Simulation summary

1. polar orthorhombic (Pca21) Hf0.5Zr0.5O2 with La on 12.5% of the cation sites and compensating vacancies on 3.12% of the O sites, (111) film at +2% biaxial strain, one quasi-random Hf14Zr14La4O62 cell, lowest unconstrained path found for polarization reversal in 32 formula units: r2SCAN+rVV10 (remark: not checked against measurements; the polar phase is strongly distorted; the saddle is unconfirmed) polarization switching barrier 68.9 meV per formula unit
2. bond-breaking step HCOOH* → COOH* + hydrogen adatom on molybdenum (110) with a preadsorbed (CH₃)₃CN density of 2.9 nm⁻², 1.75 nm² cell: rev-vdW-DF2 (remark: not checked against measurements) reaction energy for separately adsorbed reactants and products -0.73 eV
3. amorphous oxide of In and Zn in the atomic ratio 1:5, O atom (bonded to 2 In and 2 Zn; 3.91 Å from the defect) at interstitial H (charge -1; as a hydroxyl; nearest metals Zn at 2.4 Å, Zn at 2.5 Å, Zn at 2.7 Å, Zn at 2.8 Å and In at 2.8 Å): HSE06 on r2SCAN geometries (remark: such values missed their lab check; a learned potential made the glass; it may ionize in a larger cell; metals trap two of the electrons, and in HSE06 such forms are almost never as stable as charge +1; includes a lasting rearrangement of the glass) C_Q(¹⁷O) 2.31 MHz
4. a-AlOF, ligand transfer F* + HI → I* + HF, which hands I to a top Al atom (originally bonded to 4 F and 2 O), 1.39 nm² cell: transition-state theory on RPBE//r2SCAN+rVV10 (remark: r2SCAN+rVV10 missed its lab check on barriers; a higher saddle may lie on the way; a lower path may exist; one site of one small amorphous model; the barrier may be largely the molecule's release from another site; the starting site has a lower form) log10 r (r in s⁻¹ per free site) from the gas phase at 1 Torr, 150 °C -10.8, log10 r (r in s⁻¹ per free site) from the gas phase at 1 Torr, 250 °C -8.4, log10 r (r in s⁻¹ per free site) from the gas phase at 1 Torr, 350 °C -6.7
5. Ga-site-doped GaN (P63mc, [Sc]/([Sc]+[Ga]) = 2.78%, N_Sc = 1.2×10²¹ cm⁻³), periodic array of neutral dopants, at the undoped r2SCAN lattice, no spin-orbit coupling: LAK on r2SCAN geometries (remark: the same calculation in HSE06 missed its lab check) calculated shift in bandgap energy from the undoped to the doped crystal (host-like band edges) 0.108 eV
6. diamond cubic Si [Fd-3m], Al on Si's site next to interstitial C, net spin 1 μB at charge 0 and 0 μB at charge -1, in a metastable form at charge 0: r2SCAN + one-dimensional multiphonon theory with HSE06 coupling (remark: other routes probably dominate; such values missed their lab check badly, and real capture can be far faster) direct multiphonon-emission cross section for conduction-band electron capture at 300 K, q = 0 8.2e-17 cm²
7. a-SiO₂ on a-InGaZnO₄, O atom (bonded to 1 H at 1.03 Å and 2 Si at 1.72 to 1.74 Å; bonded to the added H; 3.4 Å into the amorphous SiO2 from the interface) at interstitial H (charge +1; 4.1 Å into the amorphous SiO2 from the interface) in a stack: PBEsol ΔSCF on HSE06 geometries (remark: atoms' shifts narrowly missed their lab check; one small model of the interface) ΔE_B(O 1s) relative to the same atom in the defect-free system 2.98 eV, initial-state contribution to the O 1s core-level shift relative to the same atom without the defect 2.93 eV, core-hole screening contribution to the O 1s shift with respect to the same atom in the absence of the defect 0.05 eV
8. F-covered Ru(101̄0) at a coverage of 6.5 F atoms/nm², starting from the clean surface, reaction HF(g) → F(surface) + 1/2 H2(g), 0.92 nm² cell: rev-vdW-DF2//r2SCAN+rVV10 (remark: r2SCAN+rVV10 missed its lab check; its electronic state is in doubt; r2SCAN+rVV10's magnetism here may be an artefact) average ΔE of reaction over the coverage range from zero to the present coverage -0.52 eV